Simulation summary

When acac* + HI* → Hacac* + I* over Cu(111) (Hacac: acetylacetone (enol), acac: acetylacetonate) is calculated with optB88-vdW//rev-vdW-DF2 (remark: not checked against measurements), the reaction energy with each species adsorbed separately is -1.64 eV.
When F on O's site next to Ga on Zr's site in monoclinic ZrO2 (space group P21/c) (charge -2, on the O site with 3 Zr at 2.05 to 2.16 Å) is calculated with r²SCAN, the atoms-in-molecules (AIM) charge of one zirconium atom 3.1 Å from the defect's center is 2.66 e, the partial charge q from Bader analysis of one O atom 3.2 Å away from the defect center, the lower in signed value of 2 types there is -1.37 e, the partial charge q from Bader analysis of one O atom 3.2 Å away from the defect center, the higher in signed value of 2 types there is -1.31 e, the atoms-in-molecules (AIM) charge of one zirconium atom 3.3 Å from the defect's center is 2.64 e, the average net Bader charge of 2 oxygen atoms at a distance of 3.5 Å from the defect centre is -1.35 e and the atoms-in-molecules (AIM) charge of one zirconium atom 3.5 Å from the defect's center is 2.63 e.